Simulation summary

Compound & Symmetry & System & Theory & Remark & Result \\
\hline
dissociative (e,2e) reaction of gas-phase NCO leading to neutral CO and the N⁺ ion & - & parent molecule: the neutral radical of the isocyanato ligand & B2GP-PLYP-D3(BJ)//ωB97X-D3(BJ) & not checked against measurements & 0 K thermochemical threshold energy 16.92 eV \\
hexagonal La2O3 & No. 164 & Rh at the La position (Rh_La) & r2SCAN with HSE06 band edges & such peaks were too low in GaN & luminescence band maximum for radiative capture of a hole by the defect with charge -2 1.98 eV \\
amorphous InZnO_x (In/Zn = 1/3) & - & O atom (bonded to 2 In and 2 Zn; 3.19 Å from the defect) at an O vacancy holding one H (charge +1; as H on metal; the missing O was bonded to 2 In and 1 Zn; nearest metals Zn at 1.8 Å, In at 2.1 Å, Zn at 2.7 Å, In at 2.7 Å and Zn at 2.9 Å) & r2SCAN & such values missed their lab check; a learned potential made the glass; includes a lasting rearrangement of the glass; the sign means little, as η is near 1 & ¹⁷O quadrupolar coupling constant C_Q 1.71 MHz; electric-field-gradient (EFG) asymmetry η 0.94 \\
amorphous form of InGaZnO4 & - & O atom (neighbours Ga at 1.86 Å (which has 5 O), Ga at 1.88 Å (4 O), In at 2.31 Å (4 O), In at 2.42 Å (6 O); 3.77 Å from the defect) at an O vacancy (charge 0; the missing O was bonded to 3 In and 1 Zn; nearest metals In at 1.7 Å, Zn at 1.7 Å, In at 2.3 Å, In at 2.6 Å and Ga at 3.6 Å), convolved with a 1 eV broadening function, energies calibrated on the observed peak of ZnO & r2SCAN with a full core hole & such values missed their lab check; a learned potential made the glass & leading-edge position of the O K-edge XAS at σ_abs = 0.25 Mb 532.48 eV; E_centroid (O K-edge XAS, 528–548 eV) 538.74 eV; position of the 1st of 2 absorption peaks at the O K edge 534.5 eV; energy of the 2nd of 2 peaks in the O K-edge XANES 539.7 eV \\
reaction between surface-bound NH3 and one chlorine adatom that leaves NH2 and HCl adsorbed on the Si-terminated (10-11) face of hexagonal MoSi2 & - & - & rev-vdW-DF2 & this method missed its lab check; the barrier may be too low, as DFT didn't follow the whole path & activation barrier from reactants adsorbed at infinite separation 1.44 eV \\
hydroxylated monoclinic ZrO2(-111) facet bearing 4.5 bridging OH groups per square nanometer & - & MoO2Cl2 adsorbed on a full inhibitor layer of acetic acid (bound by AcOH + OH* → C2H3O2* + H2O; 4.5 per nm²), less one molecule per cell,, 1.33 nm² supercell & optB88-vdW//r2SCAN+rVV10 & not checked against measurements; includes a rearrangement of the surface & molecular adsorption energy (negative if bound) -1.91 eV \\
one CH4 molecule on free-standing monolayer h-BN with a triangular nine-atom hole (six B and three N) whose 9 rim atoms each carry one H & - & in its physisorption well & r2SCAN+rVV10 & - & maximum atomic displacement in the sheet 0.05 Å; total spin magnetic moment 0.00 μ_B \\
polar o-phase of HfO2 (Pca2_1) with Si substituting 6.25% of the cations and 1.56% of the O sites left vacant without charge compensation & - & stress-free, one Hf30Si2O63 SQS, monodomain, 1 = long axis, 3 = polarization direction with fluorite as the nonpolar reference & r2SCAN & not checked against measurements & piezoelectric modulus e33 -1.75 C/m²; piezoelectric modulus e31 -2.21 C/m²; piezoelectric modulus e32 -1.28 C/m²; piezoelectric modulus e15 -0.52 C/m²; piezoelectric modulus e24 0.76 C/m² \\
dimer-reconstructed Si(100)-(2×1) surface with each dimer atom capped by one Br & - & etch step (*Si)2(*SiBr)SiBr + H(g) → Si-H-Si, with the radical bridging the two atoms whose bond has parted (H• breaking the Si-Si dimer bond), 1.18 nm² surface cell & RPBE//r2SCAN+rVV10 & not checked against measurements; the product isn't quite the equation's & reaction energy ΔE = E(product) − E(separated reactants), most favorable site found -0.93 eV \\
bare Co(0001) & - & surface Co atom (bonded to H and 9 Co, and to Si of the adsorbate; 0.1 Å above the adsorbate-free surface's top heavy atom; one of 4 alike) beside reacted Si2H6 (split into H4Si2 (on Co) and 2 × H (on Co)), coverage 1.19 per nm² & r2SCAN ΔSCF on r2SCAN+rVV10 geometries & its lab check passed, but had no case like this; its calibration, in a metal, may not carry over; other products may be lower; about the mean of a spin-split line & Co 2p3/2 XPS peak position on a Fermi-referenced binding-energy scale calibrated with one measured line 778.40 eV \\
gas-phase reaction [GaMe2(OAc)]2 → 2 GaMe2(OAc) & - & - & a collision-limit estimate on ωB97M(2)//PBE0-D3(BJ) & not checked against measurements & upper bound on log10(k∞/s⁻¹) at 200 °C 11.4; upper bound on log10(k∞/s⁻¹) at 300 °C 12.8 \\
gaseous B(SiH3)2 & - & name: bis(silyl)boron & ωB97M-V//ωB97X-D3(BJ) & - & contribution of boron 2p atomic orbitals to the molecular orbital that loses an electron on vertical ionization 75 %; contribution of hydrogen 1s atomic orbitals to the molecular orbital that loses an electron on vertical ionization 15 %; hole-orbital weight outside the occupied free-atom shells (vertical ionization) 10 %; root-mean-square orbital radius r_rms of the electron removed by vertical ionization 1.7 Å \\
amorphous form of In2O3 & - & O atom (bonded to 3 In; to 4 In without the defect; 2.42 Å from the defect) at an O vacancy holding two H (charge 0; as two H on metals; the missing O was bonded to 4 In; nearest metals In at 1.8 Å, In at 2.4 Å, In at 2.5 Å, In at 3.1 Å and In at 3.7 Å) & r2SCAN & such values missed their lab check; a learned potential made the glass & ¹⁷O quadrupolar coupling constant C_Q 5.52 MHz; electric-field-gradient (EFG) asymmetry η 0.30 \\
CF2 adsorbed on fluorinated β-Ga2O3(010), with 2.9 terminal F and 8.7 bridging F per nm² & - & coverage 0.73 per nm², intact & r2SCAN+rVV10 in VASP & not checked against measurements; the surface is metastable, as it has a lower form; a bond of the surface opens & Ead (negative values indicate attraction to the surface) -1.92 eV \\
adlayer of Cp on Ni-terminated δ-Ni2Si(100) (axes b < a < c) & - & surface cell area 1.57 nm² & r2SCAN+rVV10//rev-vdW-DF2 & not checked against measurements & E_f per adsorbate at 4.5 nm⁻² (average, referenced to CH4(g) and H2(g)) 6.19 eV \\
gas-phase reaction NbF5 + H2O → NbF4(OH) + HF & - & - & PBE0-D3(BJ) & not checked against measurements & molar enthalpy of reaction, Δ_rH_m, at 298 K 24.8 kJ/mol; ΔS_rxn at 298 K and 1 bar 8 J/(mol K) \\
alpha-Al2O3 & - & Ge–H complex (Ge_Al–H_i), charge state 0, C3 symmetry & HSE06 at r2SCAN's lattice & - & H–Ge bond length at the defect 1.481 Å \\
RhSi (rhodium silicide) & No. 62 & Rh self-interstitial (Rh_i) & r2SCAN & this method missed its lab check on diffusion in compounds & activation energy for migration along [010] 0.89 eV; total diffusion barrier along the b axis including defect formation, at stoichiometry and 300 °C 4.21 eV \\
P-4m2 phase of Si3Ge in which indium substitutes for 12.5% of the germanium atoms (1.5×10²¹ dopants per cm³) & - & ordered alloy, periodically repeated neutral dopants, lattice constants fixed at the undoped r2SCAN values, no SOC & r2SCAN & the same calculation in HSE06 missed its lab check & rigid-band optical effective mass of the undoped host along the c axis at the same hole density 0.374 m_e; optical mass for E ⊥ c in the rigid-band model of the undoped crystal at matched hole density 0.373 m_e \\
amorphous WO3 with 4.1 OH/nm² (model of the native oxide on W) & - & reaction Ru(C6H6)(chd) → C12H13Ru* + H* (by C-H scission; Ru(C6H6)(chd) = (benzene)(1,3-cyclohexadiene)ruthenium), 1.46 nm² supercell & HSE06-D3(BJ)//r2SCAN+rVV10 & r2SCAN+rVV10 missed its lab check on barriers; a lower path may exist; one patch of a glass that a learned potential made & barrier height measured from the adsorbed state 1.50 eV; saddle-point energy relative to the isolated reactants 0.58 eV \\
the gas-phase oxidative addition RhCl(CO) + CH4 → RhH(CH3)Cl(CO) & - & - & ωB97X-D3(BJ) & - & entropy of activation at 298 K and 1 bar relative to the separated reactants on the triplet path -103.4 J/(mol K); zero-point vibrational energy (ZPVE) contribution to the enthalpy of activation from the isolated reactants on the triplet surface -9.0 kJ/mol \\
SiO2/4H-SiC stack with (0001) and (000-1) interfaces (model 3) & - & Si atom (bonded to 4 C at 1.83 to 1.89 Å; 1.8 Å from the defect's centre; 1.4 Å into the 4H-SiC from the interface at the C face (000-1) of 4H-SiC) at a C dangling bond (backed by three Si) (charge 0; spin moment 1 μB; 1.0 Å into the 4H-SiC from the interface at the C face (000-1) of 4H-SiC) in a stack & r2SCAN ΔSCF on HSE06 geometries & atoms' shifts narrowly missed their lab check; one small model of the interface; the mean of any spin-split line; the frozen core made Si's shifts 12% too large in test molecules & Si 2p binding energy shift with respect to the average in the interior of defect-free 4H-SiC -0.23 eV \\
gaseous Nb(NtBu)H2 & - & name: (tert-butylimido)dihydridoniobium & PBE0-D3(BJ)//ωB97X-D3(BJ) & not checked against measurements; a ground state's spin is unsure & IE_ad (rearranged cation structure) 6.83 eV \\
gas-phase reaction GeMe3(NHEt) → GeHMe3 + HN=CHMe & - & - & transition-state theory on ωB97M-V//PBE0-D3(BJ) & not checked against measurements & log10 of the HPL rate constant k∞ in s⁻¹ at 200 °C -21.0; log10 of the HPL rate constant k∞ in s⁻¹ at 300 °C -15.1; log10 of the HPL rate constant k∞ in s⁻¹ at 400 °C -10.9 \\